Calculated properties

r2SCAN predicts that Mn3Pt in P-4m2 has a magnetization M of 0.00 μ_B/atom.
r2SCAN+rVV10 predicts that PdTiTe4 in P2/m has a magnetization M of 0.03 μ_B/atom.